- BiLaOSe₂ [P4/nmm]: r²SCAN+rVV10 E_exf per unit area 34.5 meV/Å², layer exfoliation energy (ΔE_exf) 59 meV/atom, ionization potential (IP) of the isolated layer 5.33 eV, monolayer electron affinity 4.37 eV
- Mo₀.₇₅Ge₀.₂₅O₂ [P4₂/mnm], substitutionally disordered alloy: r²SCAN+U average Mo–O nearest-neighbor distance 2.03 Å, average Ge–O nearest-neighbor distance 1.93 Å
- wurtzite gallium mononitride [P6₃mc], antimony atom occupying a gallium lattice site: r²SCAN with HSE06 band edges (remark: further charges may be stable) full width at half maximum of the emission band at 300 K for hole capture at charge +1 0.55 eV
- ScCuAs₂O₇(001) surface [C2], outermost layer half a layer of O, subsurface As, from the bulk band edges: r²SCAN conduction band minimum below the vacuum level 5.89 eV
- Zr0.238Ti0.762Te2 [P-3m1], random alloy: r²SCAN+rVV10 ΔEf -0.88 eV/atom
- VTiNiS₄(001) surface [Imma], outermost layer Ni, subsurface V₂S₄: r²SCAN E_vac − EF 5.17 eV
- chromic sulfide (Cr₂S₃) [P3̄1c], (21̄1̄4) surface plane, outermost layer 3 S, subsurface 4 Cr, from the bulk band edges: HSE06 IP 6.18 eV
- Cu2Ga2TeS3 [C2], Te vacancy: HSE06 (remark: further charges may be stable) (+2/0) thermodynamic transition level above the valence band edge 0.22 eV, (+2/0) thermodynamic transition level below the conduction band edge 1.55 eV, (0/-1) thermodynamic transition level above the valence band edge 1.41 eV, (0/-1) thermodynamic transition level below the conduction band edge 0.36 eV, (-1/-2) thermodynamic transition level above the valence band edge 1.54 eV, (-1/-2) thermodynamic transition level below the conduction band edge 0.23 eV
- Ta₂CTe₂ [P3̄m1]: r²SCAN+rVV10 ΔEf -0.56 eV/atom
- PdAg₂P₂O₇(110) surface [C2/c], outermost layer O (out of 3 O), subsurface O, AgP, O, 2 O (out of 3 O) and P, from the bulk band edges: HSE06 conduction band minimum below the vacuum level 5.20 eV
- Al₂Sr₃As₄(101) surface [C2/c], outermost layer Al, subsurface As, from the bulk band edges: HSE06 IP 3.95 eV
- CoPu₃(021) surface [Cmcm], outermost layer Pu, subsurface PuCo: r²SCAN surface energy 1.17 J/m²
- silver indium tungsten oxide (AgInW₂O₈) [P2/c], tungsten antisite on the indium site: HSE06 (+3/+2) thermodynamic transition level above the valence band edge 1.43 eV, (+3/+2) thermodynamic transition level below the conduction band edge 2.09 eV, (+2/+1) thermodynamic transition level above the valence band edge 2.08 eV, (+2/+1) thermodynamic transition level below the conduction band edge 1.44 eV, (+1/0) thermodynamic transition level above the valence band edge 2.68 eV, (+1/0) thermodynamic transition level below the conduction band edge 0.84 eV
- ordered Mg₀.₄Cd₀.₆Se [I4̄m2], cadmium self-interstitial: r²SCAN+rVV10 with HSE06 band edges (remark: further charges may be stable) N_unpaired (q = +2) 0.00, N_unpaired (q = +1) 1, N_unpaired (q = 0) 0.00
- KZn₂BO₃Cl₂ [R32], chlorine antisite on the oxygen site: HSE06 (+1/-1) thermodynamic transition level above the valence band edge 3.95 eV, (+1/-1) thermodynamic transition level below the conduction band edge 1.63 eV
- rhombohedral holmium oxide fluoride(0001) surface, outermost layer F, subsurface Ho: r²SCAN (remark: 4f levels left out) direction-averaged surface stress (tensile positive) 2.3 N/m
- ZnRhZr(010) surface [Cmcm], outermost layer half a layer of Zn, subsurface Rh: r²SCAN E_vac − EF 4.26 eV
- rock-salt lanthanum monophosphide [Fm3̄m], carbon atom occupying a phosphorus lattice site: HSE06 (remark: further charges may be stable) (+3/+2) thermodynamic transition level above the valence band edge 0.13 eV, (+3/+2) thermodynamic transition level below the conduction band edge 0.00 eV, (+2/+1) thermodynamic transition level above the valence band edge 0.13 eV, (+2/+1) thermodynamic transition level below the conduction band edge 0.00 eV, (+1/0) thermodynamic transition level above the valence band edge 0.13 eV, (+1/0) thermodynamic transition level below the conduction band edge 0.00 eV
- RbReH2Cl8 [P-1]: r²SCAN+rVV10 nearest-neighbour bond length d(H–Cl) 1.30 Å, nearest-neighbour bond length d(Re–Cl) 2.30 Å, nearest-neighbour bond length d(Rb–Cl) 3.27 Å
- C6H15NO8 [P21], (101) surface, ending in H over 2 H (out of C2H3O5), CH, CH (out of CH2), N, H (out of 3 H), HO, H, O, 2 H (out of 3 H), 2 H, H (out of CH2), O, C2HO5 (out of C2H3O5) and C4H2, from the bulk band edges: r²SCAN+rVV10 conduction band minimum below the vacuum level 0.16 eV
- magnesium orthogermanate (Mg₂GeO₄) [Fd3̄m], fluorine atom occupying an oxygen lattice site: r²SCAN with HSE06 band edges (+1/0) thermodynamic transition level above the valence band edge 4.00 eV, (+1/0) thermodynamic transition level below the conduction band edge 1.22 eV, (0/-1) thermodynamic transition level above the valence band edge 4.65 eV, (0/-1) thermodynamic transition level below the conduction band edge 0.58 eV
- In₂ZnTeSe₃ [P1], nickel atom occupying a zinc lattice site: r²SCAN+rVV10 with HSE06 band edges full width at half maximum of the emission band at 300 K for hole capture at charge -1 0.24 eV
- C16 NiZr₂(211) surface [I4/mcm], outermost layer Ni, subsurface Zr: r²SCAN direction-averaged surface stress (tensile positive) 1.1 N/m
- SrGe₂P₂ [P4₂mc], carbon atom occupying a phosphorus lattice site, under the most favorable growth conditions for the defect: r²SCAN with HSE06 band edges charge-state +1 formation energy (EF at the VB maximum) 3.75 eV, charge-state 0 formation energy (EF at the VB maximum) 3.39 eV, charge-state -1 formation energy (EF at the VB maximum) 3.40 eV